| Formula | Space group | Case | Method | Remark | Result |
|---|---|---|---|---|---|
| Mg4Pd5Au4 | C2/m | Hg substituting for Au (site 1 of 2), 12.5% Hg | PBEsol | - | D(E) averaged from about 0.4 eV below to about 0.4 eV above EF 0.348 states/eV per atom |
| Ga₁₂Mg | Im-3, cubic | neutral interstitial boron atom, 52-atom cell | vdW-DF3-opt2 | - | D(E) averaged from about 0.4 eV below to about 0.4 eV above EF 0.398 states/eV per atom |
| BaO₁₀ | P4/mmm, tetragonal | - | r2SCAN+D3(BJ) | - | D(E) averaged from about 0.4 eV below to about 0.4 eV above EF 0.900 states/eV per atom |
| OsTa | C2/c, monoclinic | - | rMS-RPBEl | - | D(E) averaged from about 0.4 eV below to about 0.4 eV above EF 0.625 states/eV per atom |
| BPd₄Pt₂ | Fddd, orthorhombic | - | BEEF-vdW | - | D(E) averaged from about 0.4 eV below to about 0.4 eV above EF 0.973 states/eV per atom |
| Cd4Ge4As3P5 | Cm | - | PBEsol | - | D(E) averaged from about 0.4 eV below to about 0.4 eV above EF 0.258 states/eV per atom; enthalpy of mixing ΔH_mix from the Cm end members CdGeP₂ and CdGeAs₂ -7.405 meV per atom |
| MoNb₄S₁₀ | R3m, rhombohedral | neutral sulfur vacancy (site 5 of 10), 45-atom cell | r2SCAN+D3(BJ) | - | D(E) averaged from about 0.4 eV below to about 0.4 eV above EF 0.526 states/eV per atom |
| ZrTi2VN4 | F222 | neutral Ti vacancy (site 1 of 2), 32-atom cell | r2SCAN | - | D(E) averaged from about 0.4 eV below to about 0.4 eV above EF 0.328 states/eV per atom; net spin magnetisation per cell 0.000 μ_B; highest spin magnetic moment among all atomic sites 1.712 μ_B |
| C₃Ta₄V₂ | P3m1, trigonal | substitutional niobium on the tantalum site (site 3 of 4), 1 in 16 | PBEsol | - | D(E) averaged from about 0.4 eV below to about 0.4 eV above EF 0.440 states/eV per atom |
| Zr5Te6 | P-3m1 | P substituting for Te (site 3 of 3), 1 in 18 | r2SCAN | - | D(E) averaged from about 0.4 eV below to about 0.4 eV above EF 0.555 states/eV per atom |
| AgCu₂Pt | R-3m, rhombohedral | substitutional cobalt on the platinum site, 12.5% Co | r2SCAN | - | D(E) averaged from about 0.4 eV below to about 0.4 eV above EF 0.391 states/eV per atom; degree of spin polarisation around EF -6.22 %; highest spin magnetic moment among all atomic sites 2.091 μ_B |
| AgCuIn₄ | Fmmm, orthorhombic | substitutional lithium on the copper site, 1 in 4 | PBEsol | - | D(E) averaged from about 0.4 eV below to about 0.4 eV above EF 0.362 states/eV per atom |
| CoPd3Si4 | Pm | - | OFR2 | - | D(E) averaged from about 0.4 eV below to about 0.4 eV above EF 0.281 states/eV per atom |
| YbZn₁₁ | I4₁/amd, tetragonal | - | PBEsol | - | D(E) averaged from about 0.4 eV below to about 0.4 eV above EF 0.953 states/eV per atom |
| Ta₅TiW₆ | Immm, orthorhombic | - | r2SCAN+SOC | - | D(E) averaged from about 0.4 eV below to about 0.4 eV above EF 0.885 states/eV per atom |
| CaGa₈Ni₄ | C2/m, monoclinic | substitutional platinum on the nickel site, 1 in 8 | r2SCAN | - | D(E) averaged from about 0.4 eV below to about 0.4 eV above EF 0.335 states/eV per atom |
| TiRuIrSn | I-4m2 | - | optB88-vdW | - | D(E) averaged from about 0.4 eV below to about 0.4 eV above EF 0.369 states/eV per atom |
| CaNi4Au8 | C2/m | - | r2SCAN+SOC | - | D(E) averaged from about 0.4 eV below to about 0.4 eV above EF 0.739 states/eV per atom |
| C₇Hf₃Ta₄ | Cm, monoclinic | substitutional nitrogen on the carbon site (site 6 of 7), 1 in 21 | HSE06 | - | D(E) averaged from about 0.4 eV below to about 0.4 eV above EF 0.220 states/eV per atom |
| tetragonal C₂Y | I4/mmm, tetragonal | substitutional lanthanum on the yttrium site, 1 in 8 | HSE12s | - | D(E) averaged from about 0.4 eV below to about 0.4 eV above EF 0.231 states/eV per atom |
| Co2Al5 | P63/mmc | - | BLYP | - | D(E) averaged from about 0.4 eV below to about 0.4 eV above EF 0.276 states/eV per atom |
| Ag₂Al₇Mg₃ | R-3m, rhombohedral | substitutional silicon on the aluminum site (7-fold site), 1 in 28 | optB88-vdW | doubtful | D(E) averaged from about 0.4 eV below to about 0.4 eV above EF 0.341 states/eV per atom |
| GaRh₅Y₆ | Immm, orthorhombic | - | r2SCAN | - | D(E) averaged from about 0.4 eV below to about 0.4 eV above EF 0.523 states/eV per atom |
| Sc3ZrSn2N2 | P3m1 | - | r2SCAN-L | - | D(E) averaged from about 0.4 eV below to about 0.4 eV above EF 0.397 states/eV per atom |
| Ba₆RhSb₂ | P31m, trigonal | neutral interstitial rhodium, 27-atom cell | PBEsol | - | D(E) averaged from about 0.4 eV below to about 0.4 eV above EF 0.701 states/eV per atom |
| Au₁₂CuZn₃ | Im-3m, cubic | - | PBEsol | - | D(E) averaged from about 0.4 eV below to about 0.4 eV above EF 0.331 states/eV per atom; enthalpy of mixing ΔH_mix from the Pm-3m end members Au₃Cu and Au₃Zn -0.197 meV per atom |
| HfMg₂Pb | P4/mmm, tetragonal | - | HISS | - | D(E) averaged from about 0.4 eV below to about 0.4 eV above EF 0.377 states/eV per atom |
| CNb₂ | P-3m1, trigonal | - | optB88-vdW | - | D(E) averaged from about 0.4 eV below to about 0.4 eV above EF 0.556 states/eV per atom |
| HfTaNb2S8 | - | Te substituting for S (next to 2 Nb and 1 Ta) in a sheet, 1 in 24 | r2SCAN+SOC | - | D(E) averaged from about 0.4 eV below to about 0.4 eV above EF 0.367 states/eV per atom |
| CuIr₂Zn₅ | I4/mmm, tetragonal | substitutional palladium on the iridium site, 1 in 8 | vdW-DF-C09 | - | D(E) averaged from about 0.4 eV below to about 0.4 eV above EF 0.348 states/eV per atom |
| Ti8Al2CN3O2 | Cm | - | PBEsol | - | D(E) averaged from about 0.4 eV below to about 0.4 eV above EF 0.387 states/eV per atom; enthalpy of mixing ΔH_mix from the P-6m2 end members Ti₄AlC₂O and Ti₄AlN₂O -12.79 meV per atom |
| Mg4ZnHg3F8 | R-3m | - | r2SCAN | - | D(E) averaged from about 0.4 eV below to about 0.4 eV above EF 0.093 states/eV per atom |